Crystal  Symmetry  System  Theory  Electronic density of states near the Fermi level (within about 0.4 eV) [states/eV per atom]
B2 W0.5Mo0.5  Pm-3m, #221  Nb_W defect, 6.25% Nb  r²SCAN+rVV10  0.471